Calculated properties

Crystal & Symmetry & System & Method & Remark & Result \\
\hline
C1 Hf1 N1 Ta1 & Pmma & - & PBEsol & - & electron-phonon coupling constant λ 0.487; electrons' mean free path at 300 K 6.334 nm \\
rock-salt InAs & - & - & PBEsol & doubtful & electron-phonon coupling constant λ 0.942 \\
TiAlSi & Cmcm & - & r²SCAN & - & electron-phonon coupling constant λ 0.272; electrons' mean free path at 300 K 11.79 nm \\
C1 N1 Ta4 & C2/m & - & r²SCAN & - & electron-phonon coupling constant λ 0.465; electrons' mean free path at 300 K 7.070 nm \\
C1 Si1 V2 & Pmn2$_1$ & keeping the Mo$_2$CSi lattice & PBEsol & - & electron-phonon coupling constant λ 0.321; electrons' mean free path at 300 K 4.090 nm \\
Al4 N2 P1 Sb1 & Pm & under uniaxial strain of +0.5% in the [001] direction & PBEsol & doubtful & electron-phonon coupling constant λ 1.131; electrons' mean free path at 300 K 7.064 nm \\
N4 Ta1 Y3 & Cmmm & keeping the Sc$_3$TaN$_4$ lattice & r²SCAN & - & electron-phonon coupling constant λ 0.412; electrons' mean free path at 300 K 12.57 nm \\
Hf2 Sn1 Zn2 & Cmmm & - & r²SCAN & - & electron-phonon coupling constant λ 0.350; electrons' mean free path at 300 K 5.877 nm \\
Cu1 Mg1 Sn1 & F$\bar{4}$3m & - & PBEsol & - & electron-phonon coupling constant λ 0.258; electrons' mean free path at 300 K 20.17 nm \\
Ru1 Ta3 & Fm$\bar{3}$m & keeping the Ta$_3$Nb lattice & PBEsol & - & electron-phonon coupling constant λ 0.288; electrons' mean free path at 300 K 9.989 nm \\
Al2 Ti1 & P2$_1$/m & - & r²SCAN & - & electron-phonon coupling constant λ 0.467; electrons' mean free path at 300 K 4.888 nm \\
Cu3Au-type Ni$_3$Sn & - & - & r²SCAN & doubtful & electron-phonon coupling constant λ 0.101; electrons' mean free path at 300 K 16.17 nm \\
BaTaO3 & Cmmm & on the lattice of SrTaO3 & r²SCAN & - & electron-phonon coupling constant λ 0.213; electrons' mean free path at 300 K 18.67 nm \\
Hf3NbCN3 & Immm & on the lattice of Hf3ZrCN3 & r²SCAN & - & electron-phonon coupling constant λ 1.298; electrons' mean free path at 300 K 2.963 nm \\
zirconium copper boride (Zr2CuB2) & Cmmm, No. 65 & using the Ti2CuB2 cell parameters & PBEsol & - & electron-phonon coupling constant λ 0.314; electrons' mean free path at 300 K 8.989 nm \\
C1 N3 V1 W3 & Amm2 & - & r²SCAN & - & electron-phonon coupling constant λ 0.526; electrons' mean free path at 300 K 5.646 nm \\